Computed values

PBE0@PBE predicts that Ge2N2O in Cmc21 has a calculated minimum direct band gap of 5.206 eV.

WC predicts that a (11-20)-oriented ordered HgSe0.5Te0.5 surface in P3m1, #156 (film thickness 4.6 Å) has a calculated minimum direct band gap of 1.730 eV.

DFT-PBE predicts that a (010)-oriented Ge2N4Si surface in P2_1/m, #11 (film thickness 4.5 Å) has a calculated minimum direct band gap of 0.606 eV.

DFT-HSE06 gives a (11-20)-oriented Al3As3BiGa surface in R3m, #160 (film thickness 8.3 Å) a calculated minimum direct band gap of 1.730 eV.

Experimentally, bulk GaS (P63/mmc) has a smallest direct gap of 2.83 eV (single crystal, 298 K, peak position, possibly excitonic, reflection peak). r2SCAN+D3(BJ) gives a sheet of β-GaS in P63/mmc (3 layers) a calculated minimum direct band gap of 2.440 eV.

PBE0@PBE gives PdTa2N3Br3 in Cm a calculated minimum direct band gap of 2.532 eV.

r2SCAN+D3(BJ) predicts that a sheet of ZrSe3 in P21/m (2 layers) has a calculated minimum direct band gap of 0.973 eV.

HSE06@PBE gives a (001)-oriented AsNa3S4 surface in P-42_1c, #114 (film thickness 18.0 Å) a calculated minimum direct band gap of 2.721 eV.